Computed values

formula & space group & theory & result \\
\hline
monoclinic Ca-Mg-Ag compound Ca$_3$MgAg & P2$_1$/m & DFT (r2SCAN) & permittivity at 633 nm (ε1) -11; permittivity at 633 nm (ε2) 5.5 \\
orthorhombic barium aluminum fluoride Ba$_3$Al$_2$F$_{12}$ & Pnnm & DFT (r2SCAN) & r2SCAN gap without the coupling 7.95 eV \\